Simulation summary

Calculations on GaN (P63mc) with S on 2.08% of the N sites (9.2×10²⁰ cm⁻³) (periodic array of neutral dopants, at the undoped r2SCAN lattice, site symmetry 3m) with DFT-r2SCAN (remark: not checked against measurements) yield an average distance from S to its nearest neighbors of 2.255 Å, a d_min(S–NN) of 2.251 Å, a maximum nearest-neighbour distance of S of 2.267 Å, a S offset from the regular lattice position of 0.02 Å and a mean undoped-host bond length at the substitution site of 1.948 Å.